Formula & Symmetry & Functional & Result \\
\hline
Mg$_3$SeTe$_2$ & Imm2, No. 44 & PBEsol & longest Mg bond length in the first coordination shell 2.789 Å \\
K$_4$SbVO$_6$ & P3, No. 143 & PBE & electron band mass 1.57 m0 \\